Calculated properties

* xenotime-type HoAsO4, electrons in the conduction band: r2SCAN + spin-orbit coupling highest power factor over relaxation time (300 K) 2.8 ×10¹⁰ W/(m K² s), highest power factor over relaxation time (600 K) 7.6 ×10¹⁰ W/(m K² s), highest power factor over relaxation time (900 K) 14 ×10¹⁰ W/(m K² s)
* orthorhombic ordered HgTe0.75Se0.25 (No. 31), holes: HSE06 + spin-orbit coupling highest power factor over relaxation time (300 K) 3.5 ×10¹⁰ W/(m K² s), highest power factor over relaxation time (600 K) 10 ×10¹⁰ W/(m K² s), highest power factor over relaxation time (900 K) 18 ×10¹⁰ W/(m K² s)
* rock-salt SrS, electrons in the conduction band: r2SCAN + spin-orbit coupling highest power factor over relaxation time (300 K) 10 ×10¹⁰ W/(m K² s), highest power factor over relaxation time (600 K) 29 ×10¹⁰ W/(m K² s), highest power factor over relaxation time (900 K) 52 ×10¹⁰ W/(m K² s)
* orthorhombic BaLaAuTe3 (No. 63), holes: HSE06 + spin-orbit coupling highest power factor over relaxation time (300 K) 3.9 ×10¹⁰ W/(m K² s), highest power factor over relaxation time (600 K) 12 ×10¹⁰ W/(m K² s), highest power factor over relaxation time (900 K) 20 ×10¹⁰ W/(m K² s)